cubic CaF2 (space group Fm-3m, no. 225), Ge_i defect, in the energetically most favorable arrangement on its migration route | DFT (PBEsol) (remark: depends on the cell's size; not checked against measurements) | lowest diagonal component of the elastic dipole tensor in its principal axes, for charge state +2 and a Fermi level at the valence band edge (positive if it swells the crystal): 12.3 eV | middle eigenvalue of the elastic dipole tensor, charge state +2, EF at the valence band maximum (positive for lattice expansion): 12.3 eV | maximum principal elastic dipole, charge +2, EF − E_VBM = 0 (positive for expansion): 12.8 eV